Simulation summary

When SiCl3F adspecies on the Si-terminated (011) surface of IrSi (cell axes b < a < c) is calculated with optB88-vdW//rev-vdW-DF2 (remark: the same calculation in rev-vdW-DF2 missed its lab check), the adsorption energy (negative if bound) is -0.53 eV and the formation energy (against HF(g), SiH4(g), HCl(g) and H2(g)) is -4.29 eV. We ran rev-vdW-DF2 on the reaction SiHI* → SiI* + H* on Si-terminated ZrSi2(021) (axes c < a < b) (remark: this method missed its lab check) and found that its activation barrier from the adsorbed reactant is 0.26 eV. We ran RPBE on substitutional Au in Ta in No. 229 (remark: the same calculation in PBEsol missed its lab check) and found that its relaxation volume is -1.5 Å³, its slope of the formation energy with tensile biaxial strain in the (110) plane is 18 meV/% and its slope of the formation energy with tensile strain under uniaxial stress along [100] is 4 meV/%. When O vacancy in amorphous In–Ga–Zn–O with a cation ratio In:Ga:Zn of 1:1:2 (162-atom supercell, sample 8) is calculated with HSE06 + transition-state theory with r2SCAN prefactors (remark: a learned potential made the glass; not checked against measurements; corrected for the glass's own relaxation), the log10 of the defect's diffusivity in cm²/s (at 100 °C, Fermi level at the conduction band minimum, with trapping at charge 0) is -15.8, the log10 of the defect's diffusivity in cm²/s (at 200 °C, Fermi level at the conduction band minimum, with trapping at charge 0) is -12.9, the log10 of the defect's diffusivity in cm²/s (at 300 °C, Fermi level at the conduction band minimum, with trapping at charge 0) is -11.1 and the log10 of the defect's diffusivity in cm²/s (at 400 °C, Fermi level at the conduction band minimum, with trapping at charge 0) is -9.8. When a Zn atom (bonded to 5 O at 1.94 to 2.47 Å) in a-In-Zn-O (cation ratio In:Zn = 1:3) (quenched sample no. 3, free of defects) is calculated with r2SCAN with semicore states (remark: such values missed their lab check; a learned potential made the glass), the quadrupole coupling C_Q of ⁶⁷Zn is -15.9 MHz. We ran ωB97M-V/SMD//B3LYP-D4 on the first intermediate in the aqueous cleavage of the Si-O bond of Si(OH)3-OSiH3 (a cluster model of SiO2) by water (6 further explicit waters, in pure water, associative path; at this point: adduct) and found that its Si-O Wiberg bond order (bond to the leaving group) is 0.51, its intrinsic atomic orbital charge on the central Si is 1.86 e and its intrinsic atomic orbital charge on the leaving O is -1.02 e. When InGaZnO4 in the R3m structure with 11.1% Sn occupancy of the Zn positions (dopant density 1.4×10²¹ cm⁻³) (crystalline, separate Ga and Zn layers, periodic dopants (q = 0), undoped r2SCAN cell, w/o SOC) is calculated with r²SCAN (remark: not checked against measurements; its carriers just fill a band of the ordered array, and might be free in a random alloy), the computed change in the band gap on doping (between the host-like band edges) is -0.163 eV. We ran ωB97M(2)//PBE0-D3(BJ) on the gas-phase reaction WF5(OH) → WF4(OH) + F and found that its bond dissociation enthalpy at 298 K is 461.1 kJ/mol. We ran ωB97M-V/C-PCM//B3LYP-D4 on F⁻ attack on Si(OH)3-CH(SiH3)2 (a cluster representing SiC or SiCO) with Si–C cleavage in water (extra explicit waters: 3, etchant: 1 M, mechanism: associative) (remark: this method missed its lab check) and found that its Gibbs energy of the reactant complex relative to the separated reactants (25 °C) is 3.5 kJ/mol, its Gibbs energy of the first transition state relative to the separated reactants (Si-F forms, 25 °C) is 46.3 kJ/mol, its Gibbs energy of the intermediate relative to the separated reactants (adduct, 25 °C) is 30.7 kJ/mol, its Gibbs energy of the second transition state relative to the separated reactants (Si-C breaks and H transfer, 25 °C) is 96.4 kJ/mol and its Gibbs energy of the product complex relative to the separated reactants (25 °C) is -50.0 kJ/mol. When w-Al0.75Sc0.25N:(Be,O) with Be substituting 2.08% of cations and O substituting 2.08% of anions (fully relaxed, single Al35Sc12BeN47O SQS, single domain) is calculated with HSE (remark: not checked against measurements), the elastic constant C11 is 327 GPa, the elastic constant C12 is 145 GPa, the elastic constant C13 is 128 GPa, the elastic constant C33 is 241 GPa and the elastic constant C44 is 107 GPa. When gaseous AlH(SMe)⁺ (cation of: hydrido(methanethiolato)aluminium) is calculated with ωB97M-V//ωB97X-D3(BJ), the ground-state spin multiplicity is 1. When an In atom (neighbours O at 2.05, 2.14, 2.15 and 2.44 Å; H at 1.81 Å; nearest metal Zn at 3.11 Å; 1.81 Å from the defect) at an O vacancy holding one H (charge 0; as H on metal; the missing O was bonded to 2 In and 1 Zn; nearest metals In at 1.9 Å, In at 2.2 Å, Zn at 2.4 Å, Ga at 3.4 Å and Ga at 3.6 Å) in amorphous InGaZnO4 is calculated with HSE06 on r2SCAN geometries (remark: not checked against measurements; a learned potential made the glass; it may ionize in a larger cell; this method's Ga and In couplings were 30 to 70% too small in two measured radicals; the isotropic part lacks core polarization; this form is never the stable one in HSE06), the isotropic ¹¹⁵In hyperfine coupling is 1437 MHz, the principal ¹¹⁵In hyperfine value (smallest in size) is 1399 MHz, the principal ¹¹⁵In hyperfine value (middle in size) is 1400 MHz and the principal ¹¹⁵In hyperfine value (largest in size) is 1514 MHz. When anatase TiO2 with 1 Ti replaced by Ge in a supercell of 8 formula units (stress-free, space group P-42m, the ideal anatase cell's axes a ≤ b, single domain at 0 K and fixed strain) is calculated with GGA-PBEsol (remark: the same calculation in r2SCAN+rVV10 missed its lab check), the permittivity between fields of ±1 MV/cm (along b) is 45.9, the polarization induced by 1 MV/cm (along b) is 3.97 μC/cm² and the energy density stored at 1 MV/cm (along b) is 1.96 J/cm³. When LiAuSn in No. 194 (r2SCAN-relaxed structure) is calculated with LAK + Boltzmann transport with a constant relaxation time (remark: the same calculation in r2SCAN missed its lab check on Hall coefficients for a constant mean free path), the ordinary weak-field Hall coefficient at 295 K (negative if electron-like) (field along a) is 1.68 ×10⁻¹⁰ m³/C, the ordinary weak-field Hall coefficient at 295 K (negative if electron-like) (field along c) is 6.13 ×10⁻¹⁰ m³/C and the ordinary weak-field Hall coefficient at 295 K (negative if electron-like) (averaged over directions) is 3.16 ×10⁻¹⁰ m³/C. We ran PBEsol ΔSCF on r2SCAN+rVV10 geometries on a surface F atom (bonded to Al, and to Al of the adsorbate; 0.4 Å above the adsorbate-free surface's top heavy atom) beside intact adsorbed AlMe2Cl on amorphous Al2O3 with 7.2 F per nm² (coverage 0.90 per nm²) (remark: its lab check passed, but had no case like this; one small patch, and a learned potential made the glass; the surface is metastable, as it has a lower form; a bond of the surface opens) and found that its core-level F 1s binding energy (from the vacuum level of the adsorbate-free surface, calibrated to one measured line) is 693.31 eV. When the niobium–platinum neutral-atom pair in isolation (lowest-energy electronic solution found, interaction potential in units of the bare nucleus–nucleus Coulomb energy) is calculated with scalar-relativistic r2SCAN (remark: not checked against measurements; lacks spin-orbit coupling, which matters here), the screening function (1.1 Å apart) is 0.00351, the screening function (1.2 Å apart) is 0.00234, the screening function (1.3 Å apart) is 0.00152, the screening function (1.4 Å apart) is 0.000954, the screening function (1.5 Å apart) is 0.000558 and the screening function (1.6 Å apart) is 0.000286.